Within ωB97M-V//r²SCAN+rVV10, F2 adsorbed on amorphous HfO2 with 6.7 OH per nm² (coverage 0.84 per nm², reacted: split into 2 × F (on Hf), 1 F-F bond opened) (remark: not checked against measurements; one small patch, and a learned potential made the glass) is found to have a ΔE_ads, reactive, from the gas phase (exothermic < 0) of -3.90 eV.

Within HSE06-D3//r²SCAN+rVV10, Sn(NMe2)4 adsorbed on Si(100)-(2×1), with one OH and one H on each dimer, and every OH on the same side of the row (coverage 0.85 per nm², reacted: split into SnC6H19N3 (with H from the surface, on Si) and C2H6N (on Si), 1 Sn-N bond opened) (remark: not checked against measurements; other products may be lower) is found to have a ΔE_ads, reactive, from the gas phase (exothermic < 0) of -1.55 eV.